Computed values

pair of bare Mo(110) and, as its reference, amorphous SiO2 with 4.1 OH/nm², initial uptake of TaCl5 after the inhibitor aniline (100 Pa; a layer with a one-molecule gap in each cell wherever it stays), gas-phase precursor at a pressure of 10 Pa by transition-state theory on optB88-vdW//r2SCAN+rVV10 (no better than guessing on published processes) (remark: r2SCAN+rVV10 missed its lab check on sticking probabilities; first steps on ideal surfaces, not a film's selectivity; one patch of a glass that a learned potential made; the slab has a lower form; this approach missed its lab check on selectivity; uptake on Mo(110) may be too high) => base-10 logarithm of the uptake rate on Mo(110) relative to SiO2 at 250 °C 0.0, base-10 logarithm of the uptake rate on Mo(110) relative to SiO2 at 400 °C 0.1, base-10 logarithm of the uptake rate on Mo(110) relative to SiO2 at 550 °C 0.2